DFT results

r2SCAN run on tetragonal ordered Hf0.75Zr0.25O2 (I-42m), under biaxial strain of +2% in the (001) plane, other dimensions fixed finished: total energy per atom referenced to zero strain = 16.83 meV atom⁻¹, mean in-plane stress σ∥ (positive = tensile) = 11.61 GPa
r2SCAN run on monoclinic La7YO12 (Pm), -1.6% biaxial strain parallel to (001) finished: total energy per atom referenced to zero strain = 5.894 meV atom⁻¹, mean in-plane stress σ∥ (positive = tensile) = -3.694 GPa
EAM (force field) run on tetragonal Ta4Mo3 (I4/mmm), -1% uniaxial deformation along [100] finished: total energy per atom referenced to zero strain = 0.966 meV atom⁻¹, uniaxial stress (+ tensile, − compressive) = -1.825 GPa
MACE-MPA-0 (machine-learned potential) run on PdNi7Si8 (Cm), +2% biaxial strain in the (010) plane finished: total energy per atom referenced to zero strain = 3.877 meV atom⁻¹, mean in-plane stress σ∥ (positive = tensile) = 2.527 GPa
MACE-MPA-0 (machine-learned potential) run on tetragonal LaIrAs (I4_1md), -4.5% uniaxial deformation along [100] finished: total energy per atom referenced to zero strain = 10.61 meV atom⁻¹, uniaxial stress (+ tensile, − compressive) = -3.420 GPa
PET-OMAD-S+D3(BJ) (machine-learned potential) run on cubic Cs2KYBr6 (Fm-3m), +3.6% biaxial strain parallel to (001) finished: total energy per atom referenced to zero strain = 12.71 meV atom⁻¹, mean in-plane stress σ∥ (positive = tensile) = 1.343 GPa
SevenNet-0 (machine-learned potential) run on hexagonal YTeF (P6_3/mmc), uniaxially strained by +3.6% along [11-20], zero transverse strain finished: total energy per atom referenced to zero strain = 7.271 meV atom⁻¹, uniaxial stress (+ tensile, − compressive) = 2.569 GPa
MACE-MPA-0+D3(BJ) (machine-learned potential) run on orthorhombic ZrTe5 (Cmcm), +1.5% [001]/[010] shear strain finished: total energy per atom referenced to zero strain = 0.049 meV atom⁻¹, shear stress τ = 0.035 GPa
PET-MAD-S 1.6+D3(BJ) (machine-learned potential) run on rhombohedral LaClAt2 (R3m), +3% biaxial strain parallel to (0001) finished: total energy per atom referenced to zero strain = 19.27 meV atom⁻¹, mean in-plane stress σ∥ (positive = tensile) = 2.392 GPa
LDA run on pyrite-type PtN2, +0.8% biaxial strain parallel to (001) finished: total energy per atom referenced to zero strain = 3.198 meV atom⁻¹, mean in-plane stress σ∥ (positive = tensile) = 6.949 GPa
PET-OMat-S (machine-learned potential) run on tetragonal TaMn2Ga (P4/mmm), +2.4% biaxial strain parallel to (001) finished: total energy per atom referenced to zero strain = 11.47 meV atom⁻¹, mean in-plane stress σ∥ (positive = tensile) = 5.144 GPa
rigid-ion Morse (force field) run on tetragonal ZrSnSi2O8 (I-4), under biaxial strain of +3% in the (001) plane, other dimensions fixed finished: total energy per atom referenced to zero strain = 34.83 meV atom⁻¹, mean in-plane stress σ∥ (positive = tensile) = 17.23 GPa